Within r2SCAN, tetragonal CaAu₂S₂ (I4₁/amd, #141) is found to have a bulk modulus of 47 GPa.
Within r2SCAN, Th2OsPt3Si4 (P-4m2) is found to have a states at the Fermi level of 0.30 per eV per atom.
Within r²SCAN+rVV10 shifted to the HSE06 gap, tetragonal GdYO₂Br₂ (P4mm, #99) is found to have a refractive index at 589 nm (across c) of 2.05 and a refractive index at 589 nm (along c) of 1.96.
BaPtPuS3 (Cmcm) was studied in r2SCAN, where its electron density of states mass equals 13 m_e, its effective density of conduction states at 300 K equals 1.2e+21 per cm³, its distance to the next conduction band of its spin equals 0.06 eV, its hole mass equals 2.1 m_e, its hole density of states mass equals 4.0 m_e and its effective density of valence states at 300 K equals 2e+20 per cm³.
Within r2SCAN, orthorhombic TaCoRuIr (Pmmm, #47) is found to have an absorption of a small sphere in water (400 to 700 nm) of 7.2 μm²/μm³ and an absorption of a small sphere in water (700 to 1350 nm) of 3.9 μm²/μm³.
Within r2SCAN, CaNi2Zn9 (I41/amd) is found to have a unscreened plasma energy of free electrons of 3.81 eV, a least unscreened plasma energy over polarisations of 3.64 eV, a lowest plasmon of 12.18 eV, a plasmonic quality −ε1/ε2 at 633 nm of 0.46, a sunlight absorbed by an opaque piece of 30 % and a daylight through a 10 nm film of 21 %.
tetragonal HfNi₇As₂ (I4/mmm, #139) was studied in r2SCAN, where its net spin moment (with spin-orbit coupling) equals 0.72 μB per formula unit.
tetragonal SrLa₂Mn₂O₇ (I4mm, #107) was studied in HSE06, where its calculated gap of one spin equals 4.69 eV.
triclinic Sn₂GeF₆ (P1̄, #2) was studied in r2SCAN, where its elastic constant (C44) equals 5.8 GPa, its elastic constant (C55) equals 7.6 GPa, its elastic constant (C66) equals 11.1 GPa, its elastic constant (C14) equals -0.9 GPa, its elastic constant (C15) equals -3.2 GPa and its elastic constant (C16) equals -0.2 GPa.
orthorhombic Ca₂Ag₄Al₅ (Immm, #71) was studied in r2SCAN, where its reflectance (450 nm) equals 56 %, its reflectance (550 nm) equals 54 %, its reflectance (633 nm) equals 58 % and its reflectance (650 nm) equals 59 %.
V4Cr3Ni (Pmmm) was studied in r2SCAN, where its reflectance (450 nm) equals 59 %, its reflectance (550 nm) equals 54 %, its reflectance (633 nm) equals 52 % and its reflectance (650 nm) equals 51 %.
orthorhombic Sc₂Pt₂Ga (Immm, #71) was studied in r2SCAN, where its plasma frequency equals 4.25 eV, its rms Fermi velocity equals 4.96 ×10⁵ m/s, its resistivity times mean free path equals 15.2 ×10⁻¹⁶ Ω m², its lowest plasma frequency equals 2.41 eV, its highest plasma frequency equals 5.58 eV and its resistivity times mean free path along best axis equals 10.3 ×10⁻¹⁶ Ω m².
Within r2SCAN, monoclinic Ag₂AuGe (C2/c, #15) is found to have a mean Bader basin volume (Ag) of 17.2 Å³, a mean Bader basin volume (Au) of 20.7 Å³ and a mean Bader basin volume (Ge) of 16.5 Å³.
trigonal SrHoInBr₆ (P3̄1c, #163) was studied in HSE06 (remark: 4f levels left out), where its calculated band gap equals 3.85 eV.
monoclinic Li₂In₂SiSe₆ (Cc, #9) was studied in r²SCAN+rVV10, where its elastic constant (C46) equals -1.4 GPa.
MgGa2F6 (C2/c) was studied in r2SCAN, where its hole mass (along b) equals 0.84 m_e, its hole mass (at 5° from c) equals 2.5 m_e and its hole mass (at 5° from the normal to the bc plane) equals 29 m_e.
cubic ScTaRuIr (F4̄3m, #216) was studied in r2SCAN, where its electrons per atom (filled shells, Sc 3d) equals 1.9, its band centre from the Fermi level (filled shells, Sc 3d) equals -3.44 eV, its electrons per atom (filled shells, Ta 5d) equals 3.8, its band centre from the Fermi level (filled shells, Ta 5d) equals -3.70 eV, its electrons per atom (filled shells, Ru 4d) equals 7.4 and its band centre from the Fermi level (filled shells, Ru 4d) equals -3.19 eV.
Within r²SCAN+U, monoclinic Y₂VO₅ (C2/c, #15) is found to have a mean Bader basin volume (Y) of 12.7 Å³, a mean Bader basin volume (V) of 8.6 Å³ and a mean Bader basin volume (O) of 15.7 Å³.
Within r2SCAN, tetragonal CoAl₃ (P4₂/mnm, #136) (remark: metallic, and in good metals electrons carry most of the heat) is found to have a bulk over shear modulus of 1.51, a longitudinal sound speed of 7.64 km/s, a transverse sound speed of 4.53 km/s, a mean sound speed of 5.01 km/s, a Debye temperature of 606 K and a minimum lattice thermal conductivity of 1.5 W/(m K).
CaPb2TeO6 (P21/c) was studied in r2SCAN, where its mean Bader charge (Ca) equals 1.61 e, its mean Bader charge (Pb) equals 1.40 e, its mean Bader charge (Te) equals 3.42 e and its mean Bader charge (O) equals -1.31 e.
tetragonal Y₂CoIr₃Si₄ (P4̄m2, #115) was studied in r2SCAN, where its electrons per atom (filled shells, Si 3p) equals 2.8 and its band centre from the Fermi level (filled shells, Si 3p) equals -4.19 eV.
Within r2SCAN, TiNbGaN (P-6m2) is found to have a nearest neighbours (Ti–N) of 2.06 Å, a nearest neighbours (Nb–N) of 2.20 Å, a nearest neighbours (Ti–Ga) of 2.77 Å and a nearest neighbours (Nb–Ga) of 2.82 Å.
rhombohedral yttrium fluorosulfide (R3̄m, #166) was studied in r2SCAN, where its electron mass (in the ab plane) equals 0.64 m_e and its electron mass (along c) equals 0.71 m_e.
monoclinic Li₃Ag₃CuF₈ (C2/m, #12) was studied in r²SCAN shifted to the HSE06 gap, where its onset of direct absorption at 1 per μm equals 3.60 eV, its calculated onset above band gap equals 0.01 eV, its onset of direct absorption at 10 per μm equals 6.56 eV, its direct absorption at 589 nm equals 0.00 per μm and its efficiency of an ideal solar cell 0.5 μm thick by direct absorption equals 0.3 %.